DFT-LDA predicts that a neutral Ga antisite on the P site (Ga(P)) in In2GaPSb2 [P3m1] (supercell of 24 atoms) (remark: doubtful: the moment doesn't fit the electron count, so bands are partly filled on this k-mesh) has a total magnetic moment per cell of 0.628 Bohr magnetons and a highest spin magnetic moment among all atomic sites of 0.104 Bohr magnetons.

HSE06 hybrid DFT gives a (100)-oriented surface of Ag4Zn5 [I4/mmm] (film 12.4 angstroms in thickness) a calculated band gap of 0.0 eV.

HSE06 hybrid DFT gives the (100) surface of Cs2CuAuCl6 [I4/mmm] (14.2 Å film) an IP of 6.6 eV.

HSE06 hybrid DFT gives a (110)-oriented surface of half-Heusler NaCdAs (film 13.8 angstroms in thickness) (remark: doubtful: it includes the strain energy of another functional's geometry) a surface formation energy of 0.4 J/m².

DFT (PBEsol) gives a (001)-oriented surface of ZrFe4Si2 [P42/mnm] (film 5.5 angstroms in thickness) a calculated band gap of 0.0 eV.

rev-vdW-DF2 gives BaGa3Al [I4mm] a calculated band gap of 0.0 eV.

PET-MAD-S 1.6 (machine-learned potential) predicts that the (001) surface of Zr2Sn [Pnma] (9.1 Å film) has a surface formation energy of 1.8 J/m².

r2SCAN meta-GGA gives a (100)-oriented surface of AgSnMnTe3 [P21/m] (film 15.1 angstroms in thickness) (remark: doubtful: it includes the strain energy of another functional's geometry) a surface formation energy of 0.2 J/m².